Formula, Symmetry, Case, Theory, Remark, Isotropic HFCC of magnesium-25 [MHz], Anisotropic ²⁵Mg hyperfine coupling constant b (A∥ = a + 2b) [MHz]
rock salt magnesium monoxide, -, "substitutional Fe on the Mg site (FeMg), charge -1, spin 3/2, about D2h symmetry, nucleus: Mg with 6 O at 2.01 to 2.11 Å, 4.23 Å from the atom with the most spin, mean of 2 alike", hybrid DFT (HSE06), the isotropic part lacks core polarization, -0.66, -0.10
monoclinic hafnium(IV) oxide, "P21/c, #14", "Mg–Sn defect pair (MgHf–SnHf), charge -1, spin 1/2, about C1 symmetry, nucleus: Mg with 6 O at 2.01 to 2.25 Å, part of the defect, 2.17 Å from the atom with the most spin", DD-PBE0 on HSE06 geometries, this charge is never the stable one; the isotropic part lacks core polarization, 1.98, -0.25
2H-aluminium nitride, -, "Mg–H defect pair (Mg_Al–H_i), charge +1, spin 1/2, about Cs symmetry, nucleus: Mg with 4 N at 1.98 to 2.23 Å, part of the defect, 2.23 Å from the atom with the most spin", PBEsol on HSE06 geometries, the isotropic part lacks core polarization, 4.38, -1.11
theta-Al2O3, C2/m, "Mg on Al's site next to interstitial H, charge -1, spin 1/2, on the Al site with 6 O at a mean 1.93 Å, about C1 symmetry, nucleus: Mg with 6 O at 1.97 to 2.12 Å, part of the defect, 2.52 Å from the atom with the most spin", hybrid DFT (HSE06), this charge is never the stable one; the isotropic part lacks core polarization, 0.88, -0.15
wurtzite gallium mononitride, "P63mc, #186", "Cd–Mg defect pair (CdGa–MgGa), charge -1, spin 1/2, about Cs symmetry, nucleus: Mg with 4 N at 2.02 to 2.05 Å, part of the defect, 2.05 Å from the atom with the most spin", DD-PBE0 on HSE06 geometries, the isotropic part lacks core polarization, 3.71, -0.55